Relaxed structures from a DFT study of MoCl5 adsorbed on bare In0.5Ga0.5As(110)

They can include metastable forms and reference structures, such as a clean host or a free molecule. Learned potentials proposed many of the starting structures, and made any amorphous part.

A slab (As30Cl5Ga15In15Mo, net moment 1 μB), relaxed in r2SCAN+rVV10 with the first 24 atoms held:
66
Lattice="10.1604 0 0 -0.0606 14.3474 0 0 0 30" pbc="T T F"
As 9.29 2.441 5
As 2.495 7.223 5.001
As 5.863 12.005 5.002
As 2.868 0.101 5.187
As 6.235 4.884 5.186
As 9.6 9.665 5.185
In 0.324 0.246 5.726
In 3.692 5.027 5.726
In 7.057 9.808 5.729
Ga 7.025 2.679 5.833
Ga 0.23 7.46 5.834
Ga 3.598 12.243 5.835
As 5.894 1.146 7.337
In 0.028 3.471 7.277
As 9.26 5.927 7.338
In 3.393 8.253 7.279
As 2.467 10.711 7.339
In 6.761 13.036 7.279
Ga 3.418 1.101 7.382
Ga 6.785 5.884 7.382
Ga -0.008 10.668 7.379
As 2.648 3.445 7.492
As 6.013 8.226 7.495
As 9.381 13.01 7.493
As 9.291 9.517 9.415
Ga 0.052 14.282 9.449
As 2.514 14.327 9.416
As 9.467 2.278 9.537
In 6.85 2.361 9.459
Ga 3.417 4.694 9.506
As 5.908 4.815 9.463
In 0.052 7.054 9.511
Ga 6.819 9.41 9.533
As 6.026 11.772 9.468
In 3.396 11.859 9.522
As 2.685 7.076 9.558
Ga 6.953 13.189 11.231
As 9.354 13.102 11.422
As 6.012 1.043 11.536
As 2.497 3.515 11.475
As 5.92 8.287 11.587
In 0.033 10.604 11.631
In 3.366 1.041 11.701
Ga 0.025 3.398 11.654
As 9.412 5.764 11.652
Ga 3.436 8.23 11.66
As 2.651 10.588 11.674
In 6.78 5.748 11.82
Ga 0.388 7.327 13.112
As 5.926 12.088 13.16
In 3.665 4.953 13.294
In 0.143 0.182 13.419
Ga 7.013 2.246 13.416
Ga 3.45 12.136 13.41
In 7.181 9.668 13.458
As 9.404 2.568 13.824
As 2.701 7.319 13.826
As 9.703 9.439 13.938
As 6.099 4.476 14.035
As 2.619 14.326 13.985
Cl 6.254 0.664 15.121
Cl 8.808 12.856 15.288
Mo 6.514 12.491 15.531
Cl 3.979 11.482 15.58
Cl 6.916 10.182 16.097
Cl 5.863 13.065 17.633
